Simulation summary

crystal, symmetry, case, theory, remark, result
Mg₄FeRh₅, "P4/mmm, no. 123", -, DFT (r2SCAN), -, bulk modulus K 141 GPa
Mg₂ThSiN₄, "P3₁21, no. 152", -, DFT (r2SCAN), -, ΔH_f -1.3 eV/atom
CsRbZn₂MnTe₄, "Ima2, no. 46", (100)-oriented surface, r2SCAN+rVV10, may be polar, E_surf 0.8 J m⁻²
CuBS2, Pna21, -, hybrid DFT (HSE06), -, net spin moment 0.0 Bohr magnetons per atom
LiGeNbO5, Pnma, -, r2SCAN+rVV10, -, bulk modulus K 109 GPa
Ca7Si3O, Cmcm, -, DFT (r2SCAN), -, volumetric mass density 2.22 g/cm^3; energy relative to competing phases 120 meV per atom; cohesive energy 3.78 eV/atom
Sc2NbN3, I4/mmm, -, DFT (r2SCAN), -, bulk modulus K 250 GPa
Hf(SeO₃)₂, "R3̄, no. 148", -, r2SCAN+rVV10, -, volumetric mass density 5.00 g/cm^3; energy relative to competing phases 37 meV per atom; cohesive energy 5.05 eV/atom
ordered CdSe₀.₂₅S₀.₇₅, "P4̄3m, no. 215", -, hybrid DFT (HSE06), -, ΔH_f -0.8 eV/atom
CsIn₃Te₄, "C2/c, no. 15", -, HSEsol, -, V/N 40 A^3/atom
FeAl₂Si, "P4₂/mnm, no. 136", -, DFT (r2SCAN), -, V/N 15 A^3/atom
Hf₃Co₂Cu₂Sb₄, "P4̄m2, no. 115", -, hybrid DFT (HSE06), -, theoretical direct gap E_g^dir 0.43 eV
InSb₂S₄Cl, "C2/m, no. 12", -, r2SCAN+rVV10, -, ΔH_f -0.6 eV/atom
TiV4WSi2, P-4m2, -, DFT (r2SCAN), -, V/N 14 A^3/atom
Fe₂Pd₃, "Cmcm, no. 63", -, "r2SCAN, from the optical spectrum", -, "ω_p,intra 5.49 eV"
BiAuP2S6, R3, -, DFT (r2SCAN), -, shear modulus G 9 GPa; Young's modulus 24 GPa
GaSe, "Pnnm, no. 58", (100)-oriented surface, r2SCAN+rVV10, perhaps lowered by a distortion, E_surf 0.4 J m⁻²
Ba₃Au₃InO₆, "R3̄m, no. 166", -, DFT (r2SCAN), -, net spin moment 0.0 Bohr magnetons per atom
Cs₃SrSiS₄I, "P2₁/c, no. 14", -, DFT (r2SCAN), -, ΔH_f -1.6 eV/atom
Co₃Ge₄Si₃, "Im3̄m, no. 229", "(321)-oriented surface, ISPIN = 1", DFT (r2SCAN), -, electron work function 4.7 eV
Ge3SiS8, C2, -, r2SCAN+rVV10, without LO-TO splitting, highest Γ-point phonon frequency 561 1/cm
InNbO₂F, "P4mm, no. 99", -, DFT (r2SCAN), -, net spin moment 0.0 Bohr magnetons per atom
CaZn2Al2Ge2, P-3m1, -, "phonons alone in PBEsol, at 300 K", -, electronic mean free path ℓ at room temperature 18.7 nm
Cu₃SiO₄, "I4̄2m, no. 121", -, r2SCAN+U, -, "largest site-resolved magnetic moment 0.55 μB; saturation magnetization 0.00 T; lowest energy among non-FM spin configurations, referenced to FM -4 meV per magnetic atom"